DFT (PBEsol) run on Al2CoPt (P4/mmm) finished: a-axis lattice constant = 2.964 angstrom, cell parameter along the c axis = 5.842 angstrom, crystal density = 9.962 g/cc, ⟨dNN⟩ = 2.521 angstrom
DFT (PBE) run on N2TaW (P3m1) finished: near-Fermi-level density of states (DOS, window half-width ≈ 0.2 eV) = 0.619 states/eV per atom
GFN1-xTB (tight binding) run on MoS2Se2W (P3m1), -0.75% (0001) biaxial strain finished: hole conductivity effective mass (directional harmonic mean) = 0.727 mₑ, elastic strain energy = 1.239 meV per atom, avg. in-plane stress (+ = tension) = -1.460 GPa
SevenNet-l3i5 (machine-learned potential) run on CrCuFeIn (P4mm) (remark: not the ground state) finished: volume per atom = 14.5 Å³/atom
optB88-vdW run on AlN2Sc (R-3m), +3% uniaxial deformation along [11-20], cell otherwise fixed finished: hole conductivity effective mass (directional harmonic mean) = 0.492 mₑ, elastic strain energy = 11.95 meV per atom, uniaxial normal stress (compression negative) = 12.41 GPa
GFN1-xTB (tight binding) run on CGe3Si4 (P-43m), +3% uniaxial strain parallel to [111] finished: volume per atom = 19.8 Å³/atom
PBE+D3(BJ) run on ZrSiSe (P4/nmm), on the lattice of ZrSiTe (remark: doubtful) finished: second-order elastic constant C11 = 170.8 GPa, second-order elastic constant C12 = 21.26 GPa, second-order elastic constant C13 = 24.29 GPa, second-order elastic constant C33 = -19.03 GPa, second-order elastic constant C44 = 50.24 GPa
DFT (PBE) run on Cu2HgSnSe4 (I-4), -2% biaxial strain in the (001) plane finished: a-axis lattice constant = 5.763 angstrom, cell parameter along the c axis = 12.16 angstrom, crystal density = 6.269 g/cc, ⟨dNN⟩ = 2.487 angstrom, minimum first-shell distance around Cu = 2.425 angstrom, maximum first-shell Cu–neighbour separation r_max = 2.436 angstrom; vs lab value: unstrained Cu2HgSnSe4 (tetragonal, I-42m): density 6.45 g/cm³ (experimental density)
DFT (LDA) run on C2Co3Mg2Ni3 (P-4m2) finished: volume per atom = 10.3 Å³/atom
DFT (PBEsol) run on Mg14NaNb (P-6m2), -1.5% (11-20) biaxial strain finished: near-Fermi-level density of states (DOS, window half-width ≈ 0.4 eV) = 0.528 states/eV per atom, avg. in-plane stress (+ = tension) = -0.604 GPa
DFT (PBE) run on Sn (Immm) finished: crystal density = 7.092 g/cc, ⟨dNN⟩ = 3.321 angstrom, a-axis lattice constant = 3.478 angstrom, unit-cell parameter b = 3.876 angstrom, cell parameter along the c axis = 4.123 angstrom, shortest distance between tin and a neighbouring atom = 3.321 angstrom; vs lab value: Sn (white tin, I41/amd): density 7.3 g/cm³ (293 K)
rigid-ion Morse (force field) run on O8SiSn3 (Immm) finished: volume per atom = 11.1 Å³/atom